Calculated properties

r²SCAN run on Σ85 (760)[001] symmetric tilt grain boundary in fcc Ir (remark: a lower structure may exist; may depend on the cell's size) finished: radius of the largest interstitial hole, to the nearest nucleus = 2.05 Å